Computed values

Calculations on a recoiling Si atom in SiGe (F-43m) (bonded to 4 Ge, 144-atom cell at 0 K, kicked along [-1 1 0.2], 43° from pointing at a bonded neighbour, on a line that passes 0.5 Å from the Si atom 3.9 Å ahead, one trajectory after a recoil of 11.9 eV) with RPBE on r²SCAN geometries (remark: not checked against measurements) yield a stored energy of the relaxed damage of 5.64 eV.